First-principles data

formula  case  method  remark  Hf 4f7/2 relative binding energy (substrate line set to zero) [eV]  initial-state component of the Hf 4f7/2 binding energy shift with respect to the substrate line [eV]  final-state relaxation term in BE(Hf 4f7/2) − BE(substrate Hf 4f7/2) [eV]
fluorinated m-HfO2(-111) at a coverage of 18.3 F atoms nm⁻²  surface Hf atom (bonded to 3 O and 4 F, and to O of the adsorbate; 2.1 Å below the adsorbate-free surface's top heavy atom) beside intact adsorbed iPrOH, coverage 0.76 per nm²  r2SCAN ΔSCF on r2SCAN+rVV10 geometries  its lab check passed, but had no case like this; the surface is metastable, as it has a lower form; a bond of the surface opens; less sure for a transition metal in a compound  0.97  0.74  0.23